Computed values

At the r²SCAN+rVV10 with HSE06 band edges level, a H interstitial in Cd3Te2Se (Cc) shows a (+1/-1) level relative to the valence band maximum of 1.19 eV and a (+1/-1) level's depth below the conduction band minimum of 0.28 eV.
According to r²SCAN, a neutral Ti vacancy in rubidium hexafluorotitanate (P63mc) (Ti-rich) has a Δμ_tot of 0.0 Bohr magnetons.
According to r²SCAN with HSE06 band edges, Mg on the Ba site in hexagonal perovskite Ba3MgSb2O9 (site 4f at 1/3 2/3 0.09) has a no. of unpaired electrons for defect charge +1 of 1, a no. of unpaired electrons for defect charge 0 of 0.00 and a no. of unpaired electrons for defect charge -2 of 0.00.
According to r²SCAN, a (1 0 0) slab of pyrochlore Lu2Ru2O7 (half a layer of Lu2Ru2 termination above O, from the bulk band edges) has a CBM depth below vacuum of 3.45 eV.
According to r²SCAN, Ni hopping between interstitial positions in diamond-cubic carbon (charge state 0) has a ΔEm for three-dimensional migration of 0.42 eV.
At the r²SCAN level, a (1 0 1) slab of YCo2B2 (I4/mmm) (B termination above Co) shows a surface formation energy of 2.67 J m-2.
According to r²SCAN, the Al_La–La_Al double antisite in Ni3Sn-type La3Al (charge: 0) has a total energy change on exchanging the positions of two nearby atoms of 1.14 eV.
According to r²SCAN+rVV10 with HSE06 band edges, Sn on the Ge site in SnGeS3 (P21/c) (in the growth that favours it most) (remark: further charges may be stable) has a formation energy at the VBM for charge state +1 of 0.36 eV and a formation energy at the VBM for charge state 0 of 0.39 eV.
At the r²SCAN with HSE06 band edges level, P on the S site in KPt2S3 (R-3m) shows a free-to-bound emission linewidth at 300 K (hole capture in charge state -1) of 0.33 eV.
According to r²SCAN, a (1 0 1) slab of TiCo2B4 (Immm) (B termination above Co) has a workfunction of 5.20 eV.
At the r²SCAN with HSE06 band edges level, Li on the Zn site in BeZnGe2As4 (I-4) (in the growth that favours it most) shows a formation energy at the VBM for charge state 0 of 0.94 eV and a formation energy at the VBM for charge state -1 of 0.96 eV.
At the r²SCAN level, a (1 0 -2) slab of Ca3NbO6 (P21/c) (half a layer of Ca termination above O) shows a surface formation energy of 0.63 J m-2.